Computed values

Cu$_8$NiGa$_7$O$_{16}$ in No. 1; DFT-r2SCAN; G-modulus 36 GPa; elastic modulus 96 GPa
La$_3$Au$_3$Sb$_4$ in No. 220, (411) surface; DFT-r2SCAN; surface energy γ 0.94 J/m^2
Fe$_4$Co$_5$ in No. 139, (301) surface, slab: large; RPBE; E$_{ads}$(H) from RPBE -0.42 eV; E$_{ads}$(S) from RPBE -1.99 eV; ΔE_H* − ΔE_S* (RPBE) 1.57 eV
Nd$_4$N$_2$S$_3$ in No. 12; DFT-HSE06 (remark: 4f levels left out); calculated E$_g$ (direct) 2.11 eV; calculated energy gap including spin-orbit interaction 2.06 eV
scheelite-type SrWO$_4$; r2SCAN+U; ΔE$_f$ -2.83 eV per atom; vs measured: formation enthalpy = -1635 kJ/mol (298 K)
FeCo$_4$Ni$_8$ in No. 87; DFT-r2SCAN; crystallographic density D$_x$ 9.10 g cm⁻³; energy above the lowest-energy combination of other phases 23 meV per atom; cohesive energy 4.71 eV per atom; N(E$_F$) 0.67 per eV per atom
TiOF in No. 123; DFT-r2SCAN; atomic volume 10.7 Å³/atom
HoSeBr in No. 59, P interstitial (P$_\text{i}$); r2SCAN+rVV10, against HSE06's band edges (remark: 4f levels left out); acceptor ionization energy 1.59 eV; min(E$_T$ − E$_V$, E$_C$ − E$_T$) for the deepest defect level 1.58 eV
CdZn2Se3 in Cc, (33-1) surface; r2SCAN+rVV10; surface energy γ 0.52 J/m^2
Pd$_2$AuHg in No. 225; RPBE (remark: on (110)); C$_{dl}$ (RPBE) 14.2 μF/cm²; potential of zero charge (RPBE) -0.01 V
Be$_{15}$RuO$_{16}$ in No. 8; DFT-r2SCAN; bulk modulus 213 GPa
CaLaCrTiO6 in Pc, (010) surface; PET-MAD, on structures that it relaxed and DFT didn't (remark: on (010), C next to Cr, H to Cr and O); dissociative adsorption barrier of gas-phase CH$_4$ (MLIP, on MLIP-relaxed structures) 0.83 eV; CH$_4$ dissociation barrier from the adsorbed state, with energies and relaxed structures from a machine-learned interatomic potential 1.20 eV; transition-state energy for CH$_4$ dissociation (MLIP energies and geometries) 0.83 eV
Sc5Se6 in C2/m; r2SCAN, Reuss's bound at 300 K; B$_R$ (300 K, r2SCAN) 67.9 GPa
Ti2V4O9 in C2/c, (112) surface; r2SCAN+U+rVV10; surface energy γ 1.65 J/m^2
LiCuIn2Te4 in I-4, start: HSE06; GW (G₀W₀@HSE06); calculated energy gap 1.96 eV
Ba$_4$GaSbO$_8$ in No. 65; DFT-r2SCAN; bulk modulus 99 GPa
Co$_8$Al in No. 139; DFT-r2SCAN; bulk modulus 197 GPa
Mn$_5$Ge in No. 164; DFT-r2SCAN; G-modulus 23 GPa; elastic modulus 63 GPa
LiZnCl$_3$ in No. 36; DFT-HSE06; calculated energy gap 5.88 eV
Sc5Se3 in Pnma; DFT-r2SCAN; bulk modulus 78 GPa
Sr7CaTa16O48 in Cm, (010) surface; DFT-r2SCAN; surface energy γ 1.16 J/m^2
Gd2SnI2 in P-3m1; r2SCAN+rVV10; total magnetic moment per atom 0.00 μ_B/atom
Ni$_{47}$Ge$_{16}$As in No. 139; DFT-r2SCAN; ΔE$_f$ -0.22 eV per atom
Ag$_3$In$_2$ in No. 164, (10$\bar{1}$1) surface; DFT-r2SCAN; surface energy γ 0.76 J/m^2